dhcp Al (P63/mmc), +2% biaxial strain in the (0001) plane by DFT (PBEsol) → frequency of the lowest Γ-point optical mode (negative values denote imaginary frequencies) 88.97 1/cm
Ag3Pt (Pm-3m), +2.25% biaxial strain in the (001) plane by PET-OMAD-S (machine-learned potential) → E_strain 5.086 meV per atom, average in-plane stress (tensile positive) 2.337 GPa
lanthanum scandate (Pnma, #62), cell parameters taken from LaYO₃ by DFT (PBE) → average nearest-neighbour interatomic distance 2.259 Å, average Sc-site bond length (6 nearest neighbors) 2.231 Å
ScLu₂AlO₆ (R3, #146) by DFT (PBE) (remark: doubtful) → hole conductivity effective mass (directional harmonic mean) 2.977 m0